{"compound": "amorphous HfO2 with 6.7 OH per nm², carrying the product of Ru(dmbd)(CO)3 → Ru(dmbd)(CO)2* + CO", "system": "reaction Ru(dmbd)(CO)2* + H2 → Ru(dmbd)(CO)2(H2) (which leaves the surface), 1.19 nm² cell", "method": "ωB97M-V//r2SCAN+rVV10", "remark": "not checked against measurements; one patch of a glass that a learned potential made; the precursor's own reaction is doubtful", "activation barrier from the adsorbed state [eV]": 0.73, "energy of the transition state with respect to the separated reactants [eV]": 0.60, "energy change of reaction from isolated reactants to adsorbed products [eV]": 0.01, "byproduct desorption energy, E_des [eV]": 0.86}
{"compound": "clean (110) facet of W", "system": "SiH3(NSi2H6) adsorbed on a full inhibitor layer of aniline (bound by aniline → C6H6N* + ½ H2; 2.7 per nm²), less one molecule per cell,, surface cell area 1.48 nm²", "method": "r2SCAN+rVV10", "remark": "not checked against measurements", "E_ads of the molecule (negative = bound) [eV]": -3.78}
{"compound": "bare Cu(111)", "system": "reaction [C3H4F3S]* + HfCl4 → Cl* + [C3H4F3S]HfCl3 at a full inhibitor layer of CF3C2H4SH (bound by CF3C2H4SH → C3H4SF3* + ½ H2; 6.1 per nm²), less one molecule per cell,, 1.48 nm² cell", "method": "optB88-vdW//r2SCAN+rVV10", "remark": "not checked against measurements; from a constrained structure, not a true saddle; the reference layer relaxed to a lower form", "energy of the transition state with respect to the separated reactants [eV]": 1.66, "activation barrier from the adsorbed state [eV]": 2.22}
{"compound": "clean (110) facet of Mo", "system": "reaction MoO2Cl2 → MoOCl2* + O* at a full inhibitor layer of pyridine (bound by pyridine → C5H4N* + ½ H2; 4.6 per nm²), at a gas pressure of 10 Pa, in a 1.54 nm² simulation cell", "method": "transition-state theory on optB88-vdW//r2SCAN+rVV10", "remark": "not checked against measurements; from a constrained structure, not a true saddle; other bonds change too; the adsorbed precursor is ionized, so this holds only at about one per cell; the inhibitors move aside, over an unknown barrier; the rate leaves out the wait in a deeper state, so may be far too fast; the top may be a constrained point on the way into the layer; the top may be too high; with estimated vibrations", "log10 of the net turnover frequency in s⁻¹ at 550 °C, neglecting competing reactions": 0.3}
{"compound": "amorphous SiO₂ surface with an OH density of 4.1 nm⁻²", "system": "reaction Co(CO)3(NO) → Co(CO)2(NO)* + CO at a full inhibitor layer of (dimethylamino)trimethylsilane (bound by SiMe3(NMe2) + H* → SiC3H9* + C2H7N; 2.8 per nm²), at a gas pressure of 10 Pa, in a 1.45 nm² simulation cell", "method": "transition-state theory on rev-vdW-DF2//r2SCAN+rVV10", "remark": "not checked against measurements; one patch of a glass that a learned potential made; the slab has a lower form; with estimated vibrations", "log10 of the net turnover frequency in s⁻¹ at 150 °C, neglecting competing reactions": -15.1, "log10 of the net turnover frequency in s⁻¹ at 250 °C, neglecting competing reactions": -12.1, "log10 of the net turnover frequency in s⁻¹ at 350 °C, neglecting competing reactions": -10.0}
{"compound": "clean (111) facet of Ir", "system": "tricarbonyl(trimethylenemethane)ruthenium adsorbed on a full inhibitor layer of (dimethylamino)trimethylsilane (bound by SiMe3(NMe2) → SiC5H14N* + ½ H2; 1.9 per nm²), surface cell area 1.59 nm²", "method": "r2SCAN+rVV10", "remark": "it binds more strongly between the inhibitors", "smallest separation between an C atom of the molecule and an H atom of an inhibitor [Å]": 2.53, "vertical position of the precursor's Ru atom relative to the topmost non-hydrogen atom of the unperturbed layer, positive above [Å]": 1.1, "net charge of the adsorbed molecule by Bader charge analysis [e]": -0.02}
{"compound": "β-Si3N4(0001) with 6.0 OH and 6.0 NH per nm², carrying the product of O-H* + Ru(EtCp)(dmpd) → O-Ru(EtCp)* + Hdmpd", "system": "H2 adsorbed, surface cell area 1.50 nm²", "method": "optB88-vdW//r2SCAN+rVV10", "remark": "not checked against measurements; includes a rearrangement of the surface; the reference surface relaxed to a lower form; the slab has a lower form", "E_ads of the molecule (negative = bound) [eV]": -0.54}
{"compound": "clean (0001) facet of Ru", "system": "reaction Ru(EtCp)2 → C14H17Ru* + H* (by C-H scission; Ru(EtCp)2 = bis(ethylcyclopentadienyl)ruthenium) at a full inhibitor layer of (dimethylamino)dimethyl(octyl)silane (bound by SiMe2(nOct)(NMe2) → SiC12H28N* + ½ H2; 1.9 per nm²), less one molecule per cell,, at a gas pressure of 10 Pa, in a 1.57 nm² simulation cell", "method": "transition-state theory on optB88-vdW//r2SCAN+rVV10", "remark": "not checked against measurements; assumes that the H is carried off; the reference layer relaxed to a lower form; with estimated vibrations", "log10 of the net turnover frequency in s⁻¹ at 150 °C, neglecting competing reactions": 1.8, "log10 of the net turnover frequency in s⁻¹ at 250 °C, neglecting competing reactions": 2.1, "log10 of the net turnover frequency in s⁻¹ at 350 °C, neglecting competing reactions": 1.6}
{"compound": "bare TiN(100) slab", "system": "reaction MoCl5 → MoCl4* + Cl* at a full inhibitor layer of CF3C2H4SH (bound by CF3C2H4SH → C3H4SF3* + ½ H2; 5.6 per nm²), less one molecule per cell,, at a gas pressure of 10 Pa, in a 1.78 nm² simulation cell", "method": "transition-state theory on r2SCAN+rVV10", "remark": "not checked against measurements; a product has no bond to the surface, and might desorb; its electronic state is in doubt; the product can fall back, so it assumes a further step that takes 1 s; with estimated vibrations", "log10 of the net turnover frequency in s⁻¹ at 250 °C, neglecting competing reactions": -7.1, "log10 of the net turnover frequency in s⁻¹ at 400 °C, neglecting competing reactions": -6.5, "log10 of the net turnover frequency in s⁻¹ at 550 °C, neglecting competing reactions": -7.9}
{"compound": "amorphous Al₂O₃ surface with an OH density of 7.2 nm⁻²", "system": "H2O adsorbed on a full inhibitor layer of acetylacetone (enol) (bound by Hacac + OH* → C5H7O2* + H2O; 3.6 per nm²), surface cell area 1.11 nm²", "method": "transition-state theory on HSE06-D3(BJ)//r2SCAN+rVV10", "remark": "r2SCAN+rVV10 missed its lab check on layers' densities and losses; one patch of a glass that a learned potential made; the slab has a lower form", "Arrhenius activation energy E_a,des for desorption of the intact molecule, T = 250 °C [eV]": 0.69, "log10(k_des/s⁻¹) for molecular desorption at 150 °C": 8.0, "log10(k_des/s⁻¹) for molecular desorption at 250 °C": 9.6, "log10(k_des/s⁻¹) for molecular desorption at 350 °C": 10.6, "log10(k_des/s⁻¹) for molecular desorption at 450 °C": 11.4}
{"compound": "hydroxyl-covered hexagonal La₂O₃(0001) (OH coverage 10.0 nm⁻²)", "system": "reaction O-H* + HfCl4 → O-HfCl3* + HCl at a full inhibitor layer of aniline (bound by aniline + OH* → C6H6N* + H2O; 3.3 per nm²), surface cell area 1.20 nm²", "method": "rev-vdW-DF2//r2SCAN+rVV10", "remark": "not checked against measurements; from a constrained structure, not a true saddle; the slab has a lower form; the surface has many forms, and lower ones may exist", "energy of the transition state with respect to the separated reactants [eV]": 0.71, "activation barrier from the adsorbed state [eV]": 1.24, "transition-state destabilization by the inhibitor (positive if raised), inhibited minus uninhibited surface at their respective best sites [eV]": 2.80}